Computed values

With r²SCAN, we obtain for HfNiAuAl (space group P-3m1) a shear modulus G of 74.4 GPa, a Young modulus of 193 GPa, a Poisson coefficient of 0.30, a density of 11.8 g/cm³, a bulk modulus under hydrostatic loading of 160 GPa and a universal anisotropic index of 0.38.

With r²SCAN, we obtain for Mn₂Zr₃S₈ (space group C2/m) a shear modulus G of 28.0 GPa, a Young modulus of 72.4 GPa, a Poisson coefficient of 0.29, a density of 3.76 g/cm³, a bulk modulus under hydrostatic loading of 54.1 GPa and a universal anisotropic index of 1.1.